Computed values

r2SCAN run on O vacancy with added H and OH near the interface of SiO2 on the polar faces of 4H-SiC, 0.9 Å inside the amorphous SiO2 layer from interface 1, which it forms with the Si face ((0001)) of 4H-SiC (remark: one site in one model; this method missed its lab check) finished: Si–H interatomic distance, q = +1 = 1.478 Å, harmonic Si-H stretch wavenumber, charge state +1 = 2257 1/cm, anharmonic Si–H stretching frequency, charge state +1 = 2196 1/cm, harmonic Si-D stretch wavenumber at charge state +1 = 1624 1/cm, anharmonically corrected Si-D stretch wavenumber for charge state +1 = 1592 1/cm
r2SCAN run on a Si dangling bond (backed by three O) with added H near the interface of SiO2 on Si(001) under 1.5% biaxial tension, 3.6 Å into the amorphous SiO2 from interface 2 (remark: one site in one model; this method missed its lab check) finished: Si–H interatomic distance, q = 0 = 1.467 Å, harmonic Si-H stretch wavenumber, charge state 0 = 2297 1/cm, anharmonic Si–H stretching frequency, charge state 0 = 2230 1/cm, harmonic Si-D stretch wavenumber at charge state 0 = 1653 1/cm, anharmonically corrected Si-D stretch wavenumber for charge state 0 = 1618 1/cm